Calculations on the etch step (*O)2HfF2 + H2O(g) → (*O)HfF2(OH) + *OH (H2O breaking the Hf-O back bond; once the site has reacted with 1 HF; Hf in place of the reacting Si atom; the site also has a dative bond to *OH) on α-cristobalite SiO$_2$(101) at a single-silanol coverage of 4.9 groups/nm² (lateral cell size: 1.63 nm²) with r2SCAN+rVV10 (remark: charges from the smooth valence density) yield a net charge of the gas-derived atoms from Bader analysis of the adsorbed product state of 0.09 e.